Simulation summary

| Crystal | Symmetry | Method | Remark | Result |
|---|---|---|---|---|
| BaCo2Al5 | #71 | r²SCAN | - | DOS at EF 0.48 per eV per atom |
| Sr3MgZn8 | #160 | r²SCAN | - | mean Bader atomic volume of strontium 19.2 Å3; mean Bader atomic volume of magnesium 10.1 Å3; mean Bader atomic volume of zinc 22.8 Å3 |
| Sr3Pd4Ge2 | #12 | r²SCAN | metallic, and in good metals electrons carry most of the heat | K/μ 3.35; P-wave velocity VP 3.46 km s⁻¹; transverse elastic wave velocity vt 1.60 km s⁻¹; vm 1.80 km s⁻¹; T_Debye 187 K; κph,min 0.45 W/(m·K) |
| MgAg7Al4 | #164 | r²SCAN | - | unscreened plasma energy of the conduction electrons 7.44 eV; lowest bare plasma energy over all polarisations 7.09 eV; lowest plasmon excitation energy 11.04 eV; −Re(ε)/Im(ε) at a wavelength of 633 nm 0.19; opaque-surface solar absorptance α_sol 30 %; luminous transmittance of a 10 nm thick film 18 % |
| LaCo6Si4 | #187 | r²SCAN | - | intraband plasma frequency 2.26 eV; rms Fermi velocity ⟨v_F²⟩^(1/2) 2.52 ×10⁵ m/s; ρ0λ product 26.5 ×10⁻¹⁶ Ω m²; minimum plasma frequency 1.86 eV; maximum plasma frequency 2.89 eV; resistivity × MFP along the best axis 19.5 ×10⁻¹⁶ Ω m² |
| monoclinic Na3YCl6 | P21/c | HSE06 | - | computed minimum vertical gap between the valence and conduction bands 6.66 eV; computed E_gap with SO coupling 6.64 eV |
| Rb2K2ZnSb2 | R-3m | r2SCAN+rVV10 | - | K/μ 2.17; P-wave velocity VP 2.69 km s⁻¹; transverse elastic wave velocity vt 1.44 km s⁻¹; vm 1.61 km s⁻¹; T_Debye 136 K; κph,min 0.25 W/(m·K) |
| MgCrP4O12 | #15 | r2SCAN+U | - | mean Bader atomic volume of magnesium 4.7 Å3; mean Bader atomic volume of chromium 10.0 Å3; mean Bader atomic volume of phosphorus 2.8 Å3; mean Bader atomic volume of oxygen 15.8 Å3 |